Formula, Symmetry, System, Functional, Mean distance to the nearest neighbour [Å], Distance between the film's outermost nuclei [Å], Shortest distance between two atoms [Å]
Ti2BN, Cmcm, "(100) surface, 7.8 Å film", DFT (r2SCAN), 1.938, 6.412, 1.728
BPd6Y2, "R-3m, #166", "(0001) facet, 13.9 Å film", DFT (r2SCAN), 2.309, 11.91, 2.101
C2HfN3Ti4, "C2/m, #12", "(001) facet, 19.3 Å film", DFT (r2SCAN), 2.077, 18.56, 1.881
Al3CuPd4, "P4/mmm, #123", "(110) facet, 6.4 Å film", DFT (r2SCAN), 2.540, 4.532, 2.463